At the Boltzmann equation in r2SCAN level, rhombohedral LiLuSe₂ [R3̄m, rhombohedral] shows a mean relative phonon linewidth at 300 K (r2SCAN) of 9.7 %.
According to r2SCAN+U, Ce5V2O12 [C2/m] has an E_f of -3.5 eV/atom.